Computed values

2H-molybdenum disulphide in P63/mmc, interstitial fluorine atom (F_{i}) by r²SCAN+rVV10 with HSE06 band edges (remark: a lower state may be missing; a further charge may be stable) → most positive thermodynamically stable charge state 1 e, lowest charge state that is stable -1 e
monoclinic ZrO2 in P21/c, As on O's site, on the 4e site with 3 Zr + 1 O neighbours at a mean 2.21 Å by DD-RSH-CAM (remark: a further charge may be stable; this method missed its lab check) → most positive thermodynamically stable charge state 5 e, lowest charge state that is stable -1 e
wurtzite cadmium selenide, selenium-site carbon (CSe) by r²SCAN+rVV10 with HSE06 band edges (remark: a charge may not be stable) → most positive thermodynamically stable charge state 3 e, lowest charge state that is stable -2 e
rhombohedral indium gallium zinc oxide (ZnInGaO4) in R3m, zinc-site erbium (ErZn) by r²SCAN with HSE06 band edges (remark: a further charge may be stable; this method missed its lab check) → most positive thermodynamically stable charge state 1 e, lowest charge state that is stable 0.00 e